First-principles data

| Compound | Case | Functional | Remark | Result |
|---|---|---|---|---|
| short-circuited Mo(110)/Hf0.5Zr0.5O2(001)/Mo(110) capacitor with a polar Pca2_1 film | 8 cation planes thick, ordered alloy, bcc Mo strained to fit the film, single domain, polarization counted from cubic fluorite, with Sn in place of all the outermost cations at its top interface, polarized toward the top interface, at the interface that the polarization points toward | r2SCAN+rVV10 | not checked against measurements; an interface reacted | areal density of O(film)–Mo(electrode) contacts 21.5 per nm²; d_min(O_film–Mo_electrode) 2.03 Å; average O(film)–Mo(electrode) contact distance 2.12 Å; areal density of Sn(film)–Mo(electrode) contacts 16.4 per nm²; d_min(Sn_film–Mo_electrode) 2.79 Å; average Sn(film)–Mo(electrode) contact distance 3.15 Å |
| a shorted capacitor of wurtzite ZnO (0001) between Mo-ended MoN(0001) electrodes | 8 cation planes thick, NiAs-type MoN strained to fit the film, single domain, at the interface that the polarization points away from | r2SCAN+rVV10 | not checked against measurements; an interface reacted | areal density of O(film)–Mo(electrode) contacts 33.3 per nm²; d_min(O_film–Mo_electrode) 2.10 Å; average O(film)–Mo(electrode) contact distance 2.18 Å; areal density of Zn(film)–Mo(electrode) contacts 18.5 per nm²; d_min(Zn_film–Mo_electrode) 2.77 Å; average Zn(film)–Mo(electrode) contact distance 3.02 Å |